| Crystal | Symmetry | Method | Alloy formation enthalpy from the F$\bar{4}$3m parent compounds InSb and InBi [meV atom⁻¹] |
|---|---|---|---|
| In$_4$BiSb$_3$ | P$\bar{4}$3m | PBEsol | 3.712 |